DFT results

crystal & case & method & remark & quadrupole coupling C_Q of ¹¹⁵In [MHz] \\
\hline
low-density a-InGaZnO₄ model with ρ = 5.53 g·cm⁻³ & In atom (bonded to 5 O; 3.29 Å from the defect) at an O vacancy holding two H (charge 0; as two H on metals; the missing O was bonded to 1 In, 1 Ga and 1 Zn; nearest metals Zn at 2.6 Å, In at 2.6 Å, Ga at 2.7 Å, Zn at 2.9 Å and Zn at 3.2 Å) & HSE06 on r2SCAN geometries & such values missed their lab check, which had only other elements; a learned potential made the glass & 265 \\